Computed values

DD-r2SCAN gives Zn-site Mn in ZnO (net spin moment: 4 μB for charge +1, 5 μB for charge 0) (remark: the carrier changes its orbital on the way; such barriers missed their lab check, and real ones can be far lower) a classical barrier for electron capture at charge state +1 (configuration-coordinate diagram) of 0.10 eV, a Marcus electron-capture barrier, q = +1 of 0.14 eV and a Marcus barrier height for hole trapping at the defect with charge 0 of 0.01 eV.
scalar-relativistic r2SCAN gives an isolated system of one neutral germanium atom and one neutral tin atom (unrestricted formalism, lowest electronic state obtained) a spin-squared expectation value ⟨S²⟩ at 1.3 Å of 0.00, a spin-squared expectation value ⟨S²⟩ at 1.4 Å of 0.00, a spin-squared expectation value ⟨S²⟩ at 1.5 Å of 0.00, a spin-squared expectation value ⟨S²⟩ at 1.6 Å of 0.00, a spin-squared expectation value ⟨S²⟩ at 1.8 Å of 0.00 and a spin-squared expectation value ⟨S²⟩ at 2 Å of 2.01.
rev-vdW-DF2 gives the surface reaction MoF5(ads) + Si(ads) → MoF4(ads) + SiF(ads) on Mo(110) a Mo-F bond length in the transition state (breaking bond) of 2.19 Å, a fluorine-silicon distance in the activated complex (bond being formed) of 1.91 Å, a modulus of the imaginary harmonic frequency of the transition structure on a rigid slab of 99 cm-1, a net Bader charge on the adsorbate in the activated complex of -1.47 e and a ΔZPE‡ (forward) of -0.03 eV.
B2GP-PLYP-D3(BJ)//ωB97X-D3(BJ) gives the gas-phase dissociative ionization e⁻ + RuF(CO)2 → RuF(CO)⁺ + CO + 2 e⁻ (remark: not checked against measurements; a ground state's spin is unsure) a thermochemical onset at 0 K of 11.32 eV.
optB88-vdW//rev-vdW-DF2 predicts that SiHCl adsorbate on TaSi2(10-12), Si-terminated (remark: the same calculation in rev-vdW-DF2 missed its lab check) has an E_form (ref. SiH4(g), HCl(g), H2(g)) of -1.52 eV.
transition-state theory on r2SCAN+rVV10 with PBEsol's prefactor gives a single Cu adatom at a close-packed step on vicinal Rh(100) (remark: this method missed its lab check on barriers; the program warned about an electronic state; the slab's magnetism may be an artefact; the prefactor is assumed, and may be tenfold off) an exchange-mediated step-descent rate per path, 25 °C of 1.5e-10 s⁻¹, an exchange-mediated step-descent rate per path, 100 °C of 4.7e-06 s⁻¹, an exchange-mediated step-descent rate per path, 250 °C of 0.63 s⁻¹ and an exchange-mediated step-descent rate per path, 400 °C of 440 s⁻¹.
LAK on r2SCAN geometries gives an O vacancy (charge +1; the missing O was bonded to 1 In, 1 Ga and 2 Zn; nearest metals Zn at 2.2 Å, Ga at 2.3 Å, In at 2.5 Å, Zn at 2.7 Å and Zn at 2.9 Å) in a-InGaZnO (In:Ga:Zn = 1:1:2) (remark: not checked against measurements; a learned potential made the glass; this form is never the stable one in HSE06) an In, Ga and H hyperfine-induced ESR width (SD of the full spectrum about its centre) of 66.6 mT, an overall ESR hyperfine broadening from In, Ga and H nuclei (standard deviation σ, single dominant nucleus excluded) of 6.9 mT and a spin-density participation ratio normalised to a cell of about 160 atoms of 0.045.
RPBE//rev-vdW-DF2 gives the reaction Ru(acac)3* + O* → Ru(CH3C(O)CHC(CH2)O)(acac)2* + OH* on Ru(0001) precovered with 5.0 O per nm² (1.59 nm² cell, acac: acetylacetonate) (remark: the clean surface's cell may differ in width) a transition-state destabilization relative to the clean surface, both energies referenced to the gas (positive = less stable) of 1.40 eV.
RPBE gives the jump of one host Si atom into a neighboring Si vacancy in Rh2Si (Pnma) (3.5 Å jump with fractional vector 0.45, -0.5, 0.21) (remark: not checked against measurements) a saddle-point energy relative to the initial state of 2.87 eV.
HSE06 predicts that H_O (one H on an O site) in amorphous In-Ga-Zn oxide with In:Ga:Zn = 1:3:6 (average over sites, Fermi energy at the conduction band bottom, with respect to ½O2 and ½H2) (remark: a learned potential made the glass; not checked against measurements) has an energy of formation for charge state +1 of 3.39 eV.
ωB97M-V/SMD//B3LYP-D4 with no outer waters predicts that the aqueous conversion of [Ca(C2H4NO2)(H2O)5]⁺ (pentagonal bipyramidal, singlet, ligand bound by 2 carboxyl O) to [Ca(C2H4NO2)(H2O)5]⁺ (pentagonal bipyramidal, singlet, ligand bound by 1 amine N and 1 carboxyl O) (ligand, in any protonation state: glycinate) (remark: not checked against measurements) has a standard Gibbs free energy change at 25 °C of 0.1 kJ/mol.
ωB97M-V//ωB97X-D3(BJ) gives the gas-phase ion-pair formation e⁻ + Hf(iPr)Cl3 → HfCl3⁻ + iPr⁺ + e⁻ (remark: not checked against measurements) a thermochemical onset at 0 K of 8.94 eV.
PBE0-D3(BJ) predicts that the gas-phase reaction W(OMe)5 → W(OMe)4 + OMe (remark: not checked against measurements) has a BDE_298 of 301.6 kJ/mol and a molar reaction entropy Δ_rS_m at 298 K and 1 bar of 158 J/(mol K).
PBEsol predicts that wurtzite AlN with Sc on 25% of the cation sites, with the dopants filling adjacent basal planes in turn (stress-free, Al36Sc12N48 cell) has a static dielectric tensor component ε11 = ε22 at constant strain (3 ∥ c) of 9.92 and a static dielectric constant along c at fixed strain of 11.18.
ωB97M-V/SMD//B3LYP-D4 predicts that the aqueous cleavage of the Si-O bond of SiH2(OSiH3)-OSiH3 (a cluster model of hydrogen silsesquioxane) by water (helped by H3PO4) (3 extra explicit H2O, [etchant] = 1 M, direct, adduct-free alternative to the lowest pathway found) (remark: this method missed its lab check) has a ΔG‡(25 °C, largest rise from reactants or any earlier minimum) of 87.9 kJ/mol.
PBEsol predicts that Sb on Sc's site in Al3Sc (Pm-3m) (remark: not checked against measurements) has a defect formation energy relative to the lowest-energy Sb site at the Al-rich limit where a native defect becomes spontaneous of 0.62 eV, a defect formation energy relative to the lowest-energy Sb site at the Sc-rich limit where a native defect becomes spontaneous of 4.00 eV and a ΔEf relative to the most stable Sb site (midpoint chemical potentials) of 2.31 eV.
HSE06 on r2SCAN+rVV10 geometries gives a free-standing (101) film of 7 cation layers cut from non-polar orthorhombic (Pbcn) ZrO2 (indexed on a 5.0 × 5.6 × 5.2 Å cell, bare) (remark: this method missed its lab check; the Pbcn crystal isn't quite a minimum; the k-mesh can miss a band edge) a bulk-referenced IP of the surface with the higher vacuum energy of 7.51 eV and a bulk-referenced IP of the surface with the lower vacuum energy of 6.85 eV.
r2SCAN+rVV10 predicts that the etch step *NH + HCl(g) → Cl (on 1 Al) + *NH-H (HCl splitting its H-Cl bond; once the site has reacted with 1 HCl) on clean AlN(10-10) surface (supercell cross-section 0.93 nm²) (remark: charges from the smooth valence density) has a total Bader charge of the gas-derived atoms at the transition state of -0.12 e and a total Bader charge of the gas-derived atoms in the adsorbed product state of -0.36 e.
r2SCAN+rVV10 gives ytterbium-doped ZrO2 in the polar Pca2_1 phase, Yb on 18.8% of cation sites with compensating V_O on 4.69% of O sites (cell and ions relaxed to zero stress, single Zr26Yb6O61 SQS cell) (remark: the polar phase is strongly distorted) an average Z*_Born(Yb) of 3.89 e, an average Z*_Born(Zr) of 5.29 e and an average Z*_Born(O) of -2.64 e.
rev-vdW-DF2 predicts that the reaction Ru(EtCp)2(g) + 1/2 [Al(N(CH3)2)3]2(g) → RuAl(s) + 47/20 cyclo[C(CHCH3)CHCHCHCH](g) + 11/20 CH3NCH2(g) + 49/20 HCN(g) + 6 H2(g) (remark: this method missed its lab check, putting depositions too far uphill) has an electronic contribution to the reaction energy of 9.62 eV, a thermodynamic driving force as ΔG of reaction at 200 °C, each gas at 1 bar of 1.07 eV, a thermodynamic driving force as ΔG of reaction at 300 °C, each gas at 1 bar of -0.38 eV and a thermodynamic driving force as ΔG of reaction at 400 °C, each gas at 1 bar of -1.84 eV.
HSE06 predicts that O-site S in bixbyite In2O3 (charge +3, spin 1/2, about C1 symmetry, nucleus: In with 6 O at 2.11 to 2.22 Å, 4.84 Å from the atom with the most spin) (remark: this charge is never the stable one; the isotropic part lacks core polarization) has a ¹¹⁵In isotropic hyperfine constant of -72.9 MHz and an axial component of the ¹¹⁵In hyperfine tensor, (A∥ − a_iso)/2 of 2.75 MHz.
r2SCAN+rVV10 gives a Ge atom (in Ge2H5; bonded to 3 H and Ge) of reacted Ge2H6 (split into Ge2H5 (on Cu) and H (on Cu)) on bare Cu(111) (coverage 1.14 per nm²) (remark: other products may be lower) a d_min(Ge–H) of 1.53 Å, a length of the longest germanium–hydrogen bond of 1.59 Å, a Ge–Ge bond length of 2.44 Å and a height above the topmost non-hydrogen atom of the adsorbate-free surface of 3.0 Å.
transition-state theory on RPBE//r2SCAN+rVV10 gives the etch step *OH + *OH → *O + H2O(g) (H2O forming from OH and a neighbouring OH; once the site has reacted with 2 HCl) on clean NiO(100) (1.38 nm^2 surface supercell) (remark: not checked against measurements; no Hubbard U; the initial surface may have a lower form) a decimal logarithm of the rate constant for surmounting the barrier (s⁻¹) at T = 25 °C of 0.3, a decimal logarithm of the rate constant for surmounting the barrier (s⁻¹) at T = 250 °C of 5.8 and a decimal logarithm of the rate constant for surmounting the barrier (s⁻¹) at T = 600 °C of 8.8.
RPBE on rescaled r2SCAN geometries predicts that the Cl–vacancy complex in W (Im-3m) (chlorine uptake from HCl with H2 evolution, at a site bordered by 9 W, counting the cost of creating the vacancy) (remark: not checked against measurements) has an E_sol (no ZPE) of 5.45 eV and a ΔE_sol (with r2SCAN ZPE correction) of 5.44 eV.